Calculated properties

Formula & Symmetry & Theory & Remark & Heat of formation [eV/atom] & measured \\
\hline
triclinic ordered Sr₁.₇₅Ca₀.₂₅Ni & No. 1 & GGA-PBEsol & - & 0.0 & - \\
tetragonal intermetallic Sc₂AgGa & No. 123 & GGA-PBEsol & - & -0.5 & - \\
rhombohedral GeSe & No. 166 & DFT-LDA & - & -0.2 & GeSe (Pnma): formation enthalpy -50.3 kJ/mol (298.15 K) \\
SnO2 & P6222 & DFT-LDA & doubtful: it includes the strain energy of another functional's geometry & -1.5 & SnO2 (rutile, P42/mnm): formation enthalpy -138.8 kcal/mol \\
hexagonal barium tungsten selenide (BaW₃Se₃) & No. 176 & TPSS & doubtful: it includes the strain energy of another functional's geometry & -0.6 & - \\
tetragonal intermetallic Ni₁₂In₂AlGa & No. 139 & SevenNet-l3i5 (machine-learned potential) & - & -0.2 & - \\
Mn5Ge & Cmmm & optPBE-vdW & doubtful: it includes the strain energy of another functional's geometry & 0.0 & - \\
marcasite-type OsTe₂ & - & DFT-LDA & doubtful: it includes the strain energy of another functional's geometry & -0.1 & - \\
tetragonal intermetallic YTi₂Rh₃ & No. 123 & MACE-MPA-0 (machine-learned potential) & - & -0.8 & - \\
triclinic Be₂Ge₂PSb₂As & No. 1 & GGA-PBEsol & - & -0.1 & - \\
monoclinic tin bismuth selenide (SnBiSe₃) & No. 11 & TM & doubtful: it includes the strain energy of another functional's geometry & -0.4 & - \\
orthorhombic vanadium iron nitride (V₃FeN) & No. 63 & HSE06 hybrid DFT & - & -0.4 & - \\
monoclinic GaAl₃In₆P₄As₆ & No. 6 & HSE06 hybrid DFT & - & -0.4 & - \\
tetragonal strontium gold germanide (SrAu₂Ge₂) & No. 129 & r2SCAN meta-GGA & - & -0.5 & - \\
orthorhombic GeSSe & No. 49 & rVV10 & - & -0.3 & - \\
tetragonal intermetallic CoSn₂ & No. 140 & r2SCAN meta-GGA & - & 0.1 & - \\
BaPbHf2O6 & Imm2 & SevenNet-l3i5 (machine-learned potential) & - & -3.0 & - \\
rhombohedral lithium calcium silver arsenide (Li₂CaAg₂As₂) & No. 166 & GAM & doubtful: it includes the strain energy of another functional's geometry & -0.2 & - \\
Sr2PdNi3As4 & P-4m2 & r2SCAN meta-GGA & - & -0.7 & - \\
LaPdSn & Pnma & GGA-PBEsol & - & -0.9 & - \\
cubic titanium osmium ruthenium silicide (Ti₂OsRu₃Si₂) & No. 224 & MS-PBEl & - & -0.9 & - \\
orthorhombic vanadium molybdenum boride (VMoB₂) & No. 26 & r2SCAN meta-GGA & - & -0.7 & - \\
monoclinic Al₆Ga₄P₅Sb₅ & No. 8 & r2SCAN meta-GGA & - & -0.4 & - \\
Mn4FeNi15 & P4/mmm & HSE06 hybrid DFT & - & -0.3 & - \\
Ru3Rh2Co7 & P3m1 & MACE-MPA-0 (machine-learned potential) & - & 0.1 & - \\
Cs2In2As2O & C2/m & DFT-LDA & doubtful: it includes the strain energy of another functional's geometry & -0.8 & - \\
tetragonal intermetallic Y₂ScZn & No. 99 & WC & doubtful: it includes the strain energy of another functional's geometry & -0.1 & - \\
orthorhombic intermetallic Ti₃TaMo₈ & No. 71 & r2SCAN meta-GGA & - & -0.2 & - \\
trigonal Sn₂SiGeTe₆ & No. 157 & HSE06 hybrid DFT & doubtful: it includes the strain energy of another functional's geometry & -0.2 & - \\
tetragonal intermetallic CaAg₃In & No. 107 & PET-OMAD-S (machine-learned potential) & - & -0.2 & - \\
hexagonal intermetallic PdCu₂Sn₂ & No. 187 & optB88-vdW & doubtful: it includes the strain energy of another functional's geometry & 0.0 & - \\
cubic intermetallic VMnFeGa & No. 216 & r2SCAN meta-GGA & doubtful & -0.2 & - \\